We ran r2SCAN+rVV10 on SiH3(NiPr2)/Si(100)-(2×1)-F (one F bonded to each dimer atom) (associative (non-dissociative) adsorption at 0.85 nm⁻²) (remark: at best metastable, as a reacted form is lower in r2SCAN+rVV10) and found that its shortest nonbonded distance from adsorbate Si to surface F is 3.01 Å and its largest change in Si-H bond length on adsorption is 0.029 Å.
We ran r2SCAN+rVV10 on SiH4 on fluorinated rutile GeO2(110) (5.6 terminal F and 5.6 bridging F per nm²) (associative (non-dissociative) adsorption at 0.93 nm⁻²) and found that its shortest nonbonded distance from adsorbate Si to surface F is 3.09 Å and its largest change in Si-H bond length on adsorption is 0.003 Å.
When Si2H6 adsorbed on fluorinated α-Al2O3(0001), with 15.3 bridging F per nm² (coverage 0.73 per nm², intact) is calculated with r2SCAN+rVV10, the shortest nonbonded distance from adsorbate Si to surface F is 3.27 Å, the largest change in Si-Si bond length on adsorption is 0.011 Å and the largest change in Si-H bond length on adsorption is -0.002 Å.
When SiH3(NMe2) adsorbed on fluorinated rutile SnO2(110), with 4.7 terminal F and 4.7 bridging F per nm² (associative (non-dissociative) adsorption at 0.78 nm⁻²) is calculated with r2SCAN+rVV10 (remark: the gap nearly closes, so it's sensitive to the cell and method; at best metastable, as a reacted form is lower in r2SCAN+rVV10), the shortest nonbonded distance from adsorbate Si to surface F is 2.95 Å, the largest change in Si-N bond length on adsorption is 0.061 Å, the largest change in Si-H bond length on adsorption is -0.028 Å and the largest change in C-N bond length on adsorption is -0.015 Å.